DFT results

compound & space group & system & functional & remark & result \\
\hline
tetragonal Al1 Sc1 Ti1 Zr1 & No. 129 & - & DFT-r2SCAN & - & electronic density of states near the Fermi level (within about 0.4 eV) 0.965 states/eV per atom \\
tetragonal ordered Hf$_{0.5}$Ti$_{0.5}$C & No. 129 & - & DFT-PBEsol & - & electronic density of states near the Fermi level (within about 0.4 eV) 0.158 states/eV per atom \\
orthorhombic Bi1 Hf1 Ti1 & No. 62 & point defect v$_{\mathrm{Bi}}^{×}$, 24-atom supercell & r2SCAN+SOC & - & electronic density of states near the Fermi level (within about 0.4 eV) 0.841 states/eV per atom \\
trigonal C1 Mo1 N1 Zr1 & No. 143 & point defect Mo$_{\mathrm{Zr}}^{×}$ (3-fold site), 36-atom supercell & TPSS & - & electronic density of states near the Fermi level (within about 0.4 eV) 0.400 states/eV per atom \\
tetragonal Cu1 Pt6 Zr1 & No. 123 & - & HISS & - & electronic density of states near the Fermi level (within about 0.4 eV) 0.569 states/eV per atom \\
hexagonal Se2 V1 & No. 194 & point defect N$_{\mathrm{i}}^{×}$, 36-atom supercell & rVV10 & - & electronic density of states near the Fermi level (within about 0.4 eV) 0.542 states/eV per atom; spin polarization P close to the Fermi level 4.54 %; cell spin magnetic moment 6.936 μB; max. atomic spin moment m$_{s}$ 0.877 μB \\
Sc3C2 & R-3c & Hf substituting for Sc, 1 in 18 & HISS & doubtful: the cells may differ in a second way, such as a distortion that only some of them made, so their differences needn't come from the stated change & electronic density of states near the Fermi level (within about 0.4 eV) 0.321 states/eV per atom \\
tetragonal Ru3 Si2 W1 & No. 123 & - & DFT-PBEsol & - & electronic density of states near the Fermi level (within about 0.4 eV) 0.449 states/eV per atom \\
monoclinic Al4 Ni1 Sc1 & No. 11 & point defect Hg$_{\mathrm{Al}}$ (4-fold site), 1 out of 16 & DFT-r2SCAN & - & electronic density of states near the Fermi level (within about 0.4 eV) 0.316 states/eV per atom \\
tetragonal Ga1 Ru5 Ti4 & No. 123 & point defect Si$_{\mathrm{Ga}}$, 1 out of 4 & DFT-r2SCAN & - & electronic density of states near the Fermi level (within about 0.4 eV) 0.239 states/eV per atom \\
L21 VNi$_{2}$Ga & - & point defect Ti$_{\mathrm{V}}$, 1 out of 8 & DFT-PBEsol & - & electronic density of states near the Fermi level (within about 0.4 eV) 0.994 states/eV per atom \\
Ti2Ga & Cmcm & Hf substituting for Ti (next to 6 Ga and 6 Ti), 4.17% Hf & r2SCAN+SOC & - & electronic density of states near the Fermi level (within about 0.4 eV) 0.929 states/eV per atom \\